We ran r2SCAN on monoclinic Y$_8$PdAg$_2$ (space group C2/m, no. 12) and found that its plasma frequency ω$_p$ is 1.83 eV, its RMS Fermi velocity is 2.06 ×10⁵ m/s, its figure of merit ρ$_{0λ}$ is 32.3 ×10⁻¹⁶ Ω m², its minimum plasma energy ħω_p is 1.67 eV, its largest principal plasma frequency is 2.09 eV and its figure of merit ρλ along the optimal transport axis is 26.9 ×10⁻¹⁶ Ω m².
We ran r2SCAN on hexagonal MgMn$_3$Ru$_3$P$_4$ (space group P$\bar{6}$m2, no. 187) and found that its plasma frequency ω$_p$ is 2.13 eV, its RMS Fermi velocity is 2.09 ×10⁵ m/s, its figure of merit ρ$_{0λ}$ is 27.3 ×10⁻¹⁶ Ω m², its minimum plasma energy ħω_p is 1.89 eV, its largest principal plasma frequency is 2.55 eV and its figure of merit ρλ along the optimal transport axis is 21.1 ×10⁻¹⁶ Ω m².
We ran r2SCAN on orthorhombic Ca$_2$Rh$_4$IrB$_4$ (space group Fmmm, no. 69) and found that its plasma frequency ω$_p$ is 3.51 eV, its RMS Fermi velocity is 4.10 ×10⁵ m/s, its figure of merit ρ$_{0λ}$ is 19.3 ×10⁻¹⁶ Ω m², its minimum plasma energy ħω_p is 2.93 eV, its largest principal plasma frequency is 3.99 eV and its figure of merit ρλ along the optimal transport axis is 16.2 ×10⁻¹⁶ Ω m².
We ran r2SCAN on orthorhombic La$_2$AgIn$_3$ (space group Pmm2, no. 25) and found that its plasma frequency ω$_p$ is 3.21 eV, its RMS Fermi velocity is 4.38 ×10⁵ m/s, its figure of merit ρ$_{0λ}$ is 22.8 ×10⁻¹⁶ Ω m², its minimum plasma energy ħω_p is 2.42 eV, its largest principal plasma frequency is 4.18 eV and its figure of merit ρλ along the optimal transport axis is 13.0 ×10⁻¹⁶ Ω m².
We ran r2SCAN on orthorhombic Pd$_8$Zn$_2$In (space group Immm, no. 71) and found that its plasma frequency ω$_p$ is 4.16 eV, its RMS Fermi velocity is 4.81 ×10⁵ m/s, its figure of merit ρ$_{0λ}$ is 15.4 ×10⁻¹⁶ Ω m², its minimum plasma energy ħω_p is 4.04 eV, its largest principal plasma frequency is 4.28 eV and its figure of merit ρλ along the optimal transport axis is 15.2 ×10⁻¹⁶ Ω m².
When orthorhombic Rh$_2$AlSi (space group Cmcm, no. 63) is calculated with r2SCAN, the plasma frequency ω$_p$ is 4.92 eV, the RMS Fermi velocity is 6.34 ×10⁵ m/s, the figure of merit ρ$_{0λ}$ is 13.9 ×10⁻¹⁶ Ω m², the minimum plasma energy ħω_p is 3.64 eV, the largest principal plasma frequency is 5.81 eV and the figure of merit ρλ along the optimal transport axis is 10.2 ×10⁻¹⁶ Ω m².
When orthorhombic LaZn$_2$AlSi (space group Imm2, no. 44) is calculated with r2SCAN, the plasma frequency ω$_p$ is 3.07 eV, the RMS Fermi velocity is 5.41 ×10⁵ m/s, the figure of merit ρ$_{0λ}$ is 30.2 ×10⁻¹⁶ Ω m², the minimum plasma energy ħω_p is 2.38 eV, the largest principal plasma frequency is 3.51 eV and the figure of merit ρλ along the optimal transport axis is 24.2 ×10⁻¹⁶ Ω m².
When tetragonal La$_2$MgCBi (space group P4/mmm, no. 123) is calculated with r2SCAN+rVV10, the plasma frequency ω$_p$ is 3.44 eV, the RMS Fermi velocity is 5.60 ×10⁵ m/s, the figure of merit ρ$_{0λ}$ is 23.6 ×10⁻¹⁶ Ω m², the minimum plasma energy ħω_p is 3.10 eV, the largest principal plasma frequency is 4.04 eV and the figure of merit ρλ along the optimal transport axis is 18.3 ×10⁻¹⁶ Ω m².
We ran r2SCAN on tetragonal LaZn$_{11}$ (space group I4$_1$/amd, no. 141) and found that its plasma frequency ω$_p$ is 3.54 eV, its RMS Fermi velocity is 5.36 ×10⁵ m/s, its figure of merit ρ$_{0λ}$ is 23.8 ×10⁻¹⁶ Ω m², its minimum plasma energy ħω_p is 3.34 eV, its largest principal plasma frequency is 3.91 eV and its figure of merit ρλ along the optimal transport axis is 21.1 ×10⁻¹⁶ Ω m².
We ran r2SCAN on orthorhombic TaSn$_2$ (space group Fddd, no. 70) and found that its plasma frequency ω$_p$ is 3.52 eV, its RMS Fermi velocity is 4.57 ×10⁵ m/s, its figure of merit ρ$_{0λ}$ is 19.2 ×10⁻¹⁶ Ω m², its minimum plasma energy ħω_p is 3.17 eV, its largest principal plasma frequency is 3.90 eV and its figure of merit ρλ along the optimal transport axis is 15.5 ×10⁻¹⁶ Ω m².
We ran r2SCAN on orthorhombic Ti$_5$Ru$_6$Zn (space group Immm, no. 71) and found that its plasma frequency ω$_p$ is 3.93 eV, its RMS Fermi velocity is 4.17 ×10⁵ m/s, its figure of merit ρ$_{0λ}$ is 15.0 ×10⁻¹⁶ Ω m², its minimum plasma energy ħω_p is 3.59 eV, its largest principal plasma frequency is 4.43 eV and its figure of merit ρλ along the optimal transport axis is 12.6 ×10⁻¹⁶ Ω m².
We ran r2SCAN on monoclinic FrCo$_5$Se$_8$ (space group C2/m, no. 12) and found that its plasma frequency ω$_p$ is 0.39 eV, its RMS Fermi velocity is 1.41 ×10⁵ m/s, its figure of merit ρ$_{0λ}$ is 508 ×10⁻¹⁶ Ω m², its minimum plasma energy ħω_p is 0.33 eV, its largest principal plasma frequency is 0.44 eV and its figure of merit ρλ along the optimal transport axis is 408 ×10⁻¹⁶ Ω m².